Computed values

Formula  Space group  Case  Functional  Remark  Result
Sc5GeTe4  I4/m  (100) surface, 18.2 Å film  HSE03  -  vacuum work function 3.1 eV
Ga2SnBi2  I4/mmm  (101) surface, 7.5 Å film  DFT (r2SCAN)  doubtful  density of states N(E) averaged over approximately E_F ± 0.2 eV 0.305 states/eV per atom
Hf2CN  R3m, No. 160  B_C defect, 1 out of 7  MS0  -  density of states N(E) averaged over approximately E_F ± 0.4 eV 0.317 states/eV per atom
ordered GaTe0.375Se0.125S0.5  P1, No. 1  Te_i⁰ defect, relative to the pure elements, supercell of 32 atoms  r2SCAN+D4  -  formation enthalpy 2.0 eV
Lu2MnSe4  I41/amd, No. 141  Zr_Lu defect, 1 out of 8  DFT-PBEsol  -  lattice constant a 7.930 Å; length of lattice vector c 11.20 Å; mean dopant-site bond length (CN = 6) 2.706 Å; relative change in volume per atom -1.272 %
Ti3GeN2  P63/mmc  neutral Ti vacancy (6-fold site), 48-atom cell, from the pure elements  PET-OMAD-S (machine-learned potential)  -  formation enthalpy 3.9 eV
Cu9Zn2Ge  P4/mmm  Cd substituting for Zn, 1 in 8  DFT (r2SCAN)  -  density of states N(E) averaged over approximately E_F ± 0.4 eV 0.277 states/eV per atom
CdSiSb2  I-42d  V substituting for Si, 1 in 8  DFT (r2SCAN)  doubtful: the moment doesn't fit the electron count, so bands are partly filled on this k-mesh  M_tot per cell 1.25 μ_B; max. atomic spin moment m_s 1.889 μ_B
Al4N2PAs  P3m1, No. 156  V_N⁰ defect (site 2 of 2), supercell of 32 atoms  EV93  -  density of states N(E) averaged over approximately E_F ± 0.4 eV 0.126 states/eV per atom
CaPtH4  Immm, No. 71  (100) surface, 7.7 Å thick layer  DFT (r2SCAN)  -  E_vac − E_CBM 3.5 eV
Au2SnBi  Pmmn, No. 59  (100) surface, 8.8 Å thick layer  WC  -  vacuum work function 4.3 eV
BaScAgS2Se  Cmcm  Co substituting for Ag, 1 in 6  vdW-DF2  -  M_tot per cell 2.004 μ_B; max. atomic spin moment m_s 1.614 μ_B
ordered SnGe0.5Si1.5N4  Cm, No. 8  O_N defect (site 1 of 6), 1 out of 16  DFT (r2SCAN)  -  calculated widest gap in the density of states around E_F 1.784 eV; calculated energy of the lowest unoccupied state relative to the highest occupied state 0.000 eV
AgNCO  P21/m, No. 11  Bi_C defect, 1 out of 8  rVV10  doubtful: the cell isn't fully relaxed  ΔE_sub 3.5 eV
beta-Ti3Au  Pm-3n, No. 223  -  MS1  doubtful: the average over energy may be far from the value at the Fermi level itself, and can even change the other way  density of states N(E) averaged over approximately E_F ± 0.4 eV 1.005 states/eV per atom
Cd4MnS4Se  I-4  (100) surface, 9.2 Å film  DFT-PBEsol  -  max. atomic spin moment m_s 4.020 μ_B
Au5Ag2Cu  I4/mmm, No. 139  (100) surface, 4.0 Å thick layer  HISS  -  density of states N(E) averaged over approximately E_F ± 0.2 eV 0.242 states/eV per atom
ZrTi2V  P4/mmm, No. 123  -  DFT-PBEsol  -  lattice constant a 3.200 Å; length of lattice vector c 6.638 Å; mass per unit volume 5.811 g cm⁻³; mean nearest-neighbour (NN) spacing 2.732 Å; mean Ti–neighbor distance (13 nearest neighbors) 2.929 Å
Ag3Hg2In3Te6Se2  P1  -  PET-MAD-S 1.6 (machine-learned potential)  -  mean atomic volume 33 A^3/atom
BaMgAu2Zn2  P-3m1, No. 164  (10-10) surface, 7.8 Å thick layer  hybrid DFT (HSE06)  -  density of states N(E) averaged over approximately E_F ± 0.2 eV 0.401 states/eV per atom
Ba4MnCuSi6  Fmm2, No. 42  -  hybrid DFT (HSE06)  not the ground state  calculated band gap 0.0 eV
V2MoCo  Fm-3m, No. 225  Ti_V defect, 1 out of 16  DFT (r2SCAN)  doubtful  M_tot per cell 7.039 μ_B
ordered W0.5Mo0.5SSe  Pmm2, No. 25  I_S defect (next to 1 Mo and 2 W), 1 out of 8  MS-PBEl  doubtful: it includes the strain energy of another functional's geometry  ΔE_sub 2.3 eV
Ta4AuC2As  P-6m2, No. 187  (11-20) surface, 6.5 Å thick layer  DFT (r2SCAN)  -  surface energy σ 2.5 J/m2
Ta2Nb5  I4/mmm, No. 139  -  DFT-PBEsol  -  bulk modulus K 189 GPa
ordered PtNiGe1.25Si0.75  Cm, No. 8  Co_Ni defect (next to 3 Ge and 3 Si), 1 out of 8  SevenNet-l3i5 (machine-learned potential)  -  ΔE_sub 0.0 eV
TaMnPt2  I4/mmm, No. 139  (100) surface, 5.8 Å thick layer  DFT (r2SCAN)  -  net magnetization 0.9 μB per atom
AuInCr4S8  F-43m, No. 216  V_Cr⁰ defect, supercell of 28 atoms  CAM-B3LYP  -  calculated widest gap in the density of states around E_F 3.206 eV; calculated energy of the lowest unoccupied state relative to the highest occupied state 3.206 eV; M_tot per cell 18 μ_B; max. atomic spin moment m_s 3.032 μ_B
Cs2KRhF6  Fm-3m  (110) surface, 6.4 Å film  DFT-PBEsol  -  ionization potential (IP) 4.2 eV
Cd2P3I  C2/c, No. 15  (010) surface, 9.3 Å thick layer  DFT-PBEsol  -  surface energy σ 0.8 J/m2
Ti2Mo2C3  R-3m, No. 166  V_Mo⁰ defect, supercell of 28 atoms  DFT (r2SCAN)  -  density of states N(E) averaged over approximately E_F ± 0.4 eV 0.362 states/eV per atom
zircon-type LuVO4  -  Cd_V defect, 1 out of 6  r2SCAN+D3(BJ)-ATM  doubtful: it includes the strain energy of another functional's geometry  ΔE_sub 12.5 eV